Task: estimate the binary-encounter-Bethe (BEB) theory on G0W0 levels//ωB97X-D3(BJ) result for gaseous Ru(dmae)2 (name: bis(2-dimethylaminoethoxo)ruthenium) (remark: not checked against measurements; a ground state's spin is unsure).
Answer: maximum total electron-impact ionization cross section 41.5 Å² and position of the maximum in the electron ionisation cross-section 74 eV

Task: estimate the binary-encounter-Bethe (BEB) theory on Hartree-Fock orbitals with an ωB97M-V threshold result for gaseous Si(CF3)3 (name: tris(trifluoromethyl)silicon) (remark: this method missed its lab check).
Answer: maximum total electron-impact ionization cross section 14.2 Å²

Task: estimate the binary-encounter-Bethe (BEB) theory on Hartree-Fock orbitals with an ωB97M-V threshold result for gaseous Sc(OAc)3 (name: tris(acetato)scandium) (remark: not checked against measurements).
Answer: maximum total electron-impact ionization cross section 23.0 Å² and position of the maximum in the electron ionisation cross-section 92 eV

Q: What does binary-encounter-Bethe (BEB) theory on G0W0 levels//ωB97X-D3(BJ) give for gaseous CFBr2 (name: dibromofluoromethyl radical) (remark: this method missed its lab check)?
A: The maximum total electron-impact ionization cross section is 10.8 Å².